orthorhombic NiIrTaTe2 [Pnma, #62] by r2SCAN+rVV10 → ρ_calc 11.10 g cm⁻³, formation energy with respect to competing phases 95 meV per atom, cohesive energy 5.57 eV/atom, density of states at the Fermi level 0.47 per eV per atom
tetragonal BeB2O4 [I-42d, #122] by DFT-r2SCAN → net magnetic moment μ 0.00 Bohr magnetons per atom
tetragonal rubidium hexafluorogermanate (Rb2GeF6) [P4_2/mnm, #136] by DD-RSH-CAM with spin-orbit coupling → calculated bandgap energy 13.54 eV
triclinic Mo3BN5 [P1, #1] by DFT-r2SCAN → average volume per atom 11.4 Å3/atom
monoclinic NiFe2SiO6 [P2_1/c, #14] by r2SCAN+U → heat of formation -2.00 eV/atom
cubic MgZr2O2N2 [F-43m, #216], (1 0 0) facet by DFT-r2SCAN → E_surf 1.29 J m-2
monoclinic NaAuHfO3 [C2/m, #12], no spin by DFT-r2SCAN → ρ_calc 8.65 g cm⁻³, cohesive energy 5.58 eV/atom
triclinic PtWCl6 [P-1, #2] by r2SCAN+rVV10 (remark: the magnetic order is undecided) → net magnetic moment μ 0.03 Bohr magnetons per atom
orthorhombic dihafnium silicide (Hf2Si) [Fddd, #70], (0 1 0) facet by DFT-r2SCAN → E_surf 2.31 J m-2
orthorhombic Mn13O16(PO4)2 [F222, #22] by r2SCAN+U → net magnetic moment μ 1.36 Bohr magnetons per atom
triclinic SrAlSbO4 [P-1, #2] by DFT-r2SCAN → heat of formation -2.63 eV/atom
trigonal Cs3(CN)2Cl [P-3m1, #164] by DFT-r2SCAN → heat of formation -0.84 eV/atom
tetragonal K3Ag5F16 [P422, #89] by DFT-r2SCAN → heat of formation -1.78 eV/atom
orthorhombic cobalt ditelluride by r2SCAN+D4 → shear modulus 47 GPa, modulus of elasticity 118 GPa
monoclinic Rb8Ag2WS8 [C2, #5], (1 1 0) facet by DFT-r2SCAN (remark: perhaps lowered by a distortion) → E_surf 0.24 J m-2
Th2HfO6 [P2/c] by DFT-r2SCAN → net magnetic moment μ 0.00 Bohr magnetons per atom